First-principles data

reaction Ru(C2H5)Cp(CO)2* → Ru(C2H4)Cp(CO)2* + H* on Ru(10-15) / harmonic transition-state theory on rev-vdW-DF2 (remark: this method missed its lab check on barriers) / log10 of the forward rate constant in s⁻¹ (200 °C): 0.9 / log10 of the forward rate constant in s⁻¹ (300 °C): 2.9 / log10 of the forward rate constant in s⁻¹ (400 °C): 4.4 / log10 of the backward rate constant in s⁻¹ (300 °C, per site at unit coverages): -12.1 / log10 of the reaction probability per collision from the gas (300 °C): 0.0
the reaction CH2C(O)CC(C)O* → CHC(O)CC(C)O* + H* on Mo(321) / harmonic transition-state theory on optB88-vdW//rev-vdW-DF2 (remark: the same calculation in rev-vdW-DF2 missed its lab check on barriers) / log10 of the forward rate constant in s⁻¹ (200 °C): 9.6 / log10 of the forward rate constant in s⁻¹ (300 °C): 10.2 / log10 of the forward rate constant in s⁻¹ (400 °C): 10.7 / log10 of the backward rate constant in s⁻¹ (300 °C, per site at unit coverages): 4.0